Task: estimate the rev-vdW-DF2 result for WMoSe3S (P3m1) (remark: doubtful: it includes the strain energy of another functional's geometry).
Answer: energy of mixing from WMoSe4 and WMoS4 in the P-6m2 structure 16.14 meV/atom